Calculated properties

wurtzite ZnO (P63mc), Ag on Zn's site next to a vacancy of Zn, charge +1, spin 1, about C1 symmetry by DD-PBE0 on HSE06 geometries (remark: the ground state is unsure) => spin population summed over all Ag atoms 0.01 electrons, spin population summed over all O atoms 1.96 electrons, spin population summed over all Zn atoms 0.04 electrons
diamond cubic Si (Fd-3m), Ag on Si's site, charge +1, spin 1, about Cs symmetry by HSE06 (remark: the ground state is unsure) => spin population summed over all Ag atoms 0.30 electrons, spin population summed over all Si atoms 1.69 electrons